Simulation summary

Q: What does SevenNet-l3i5+D3(BJ) (machine-learned potential) give for Br_Cl (site 1 of 2) in Bi2STeCl2 (P3m1) (1 in 8)?
A: The energy of substitution is 0.20 eV.